Within derived from the RPA on the spins' coupling (on r2SCAN+U's orbitals), orthorhombic V3Mg5O8 in Cmcm is found to have a RPA energy of the ferromagnetic state relative to the most stable antiparallel order of 215 meV per magnetic atom. Within derived from the RPA on the spins' coupling (on r2SCAN+U's orbitals), triclinic WCrMg2O6 in P1 is found to have a RPA energy of the ferromagnetic state relative to the most stable antiparallel order of 21 meV per magnetic atom. orthorhombic VMg2O3 in Ibam was studied in derived from the RPA on the spins' coupling (on r2SCAN+U's orbitals), where its RPA energy of the ferromagnetic state relative to the most stable antiparallel order equals 213 meV per magnetic atom. monoclinic CrXeF6 in P2_1/c was studied in derived from the RPA on the spins' coupling (on r2SCAN+U's orbitals) (remark: too small to rank the orders), where its RPA energy of the ferromagnetic state relative to the most stable antiparallel order equals 2 meV per magnetic atom.